Simulation summary

LAK on r2SCAN geometries run on InGaZnO₄ (amorphous, low density, 5.53 g/cm³), In atom (bonded to 6 O at 2.10 to 2.28 Å), defect-free, quenched sample 8 (remark: such values missed their lab check, which had only other elements; a learned potential made the glass) finished: C_Q(¹¹⁵In) = -129 MHz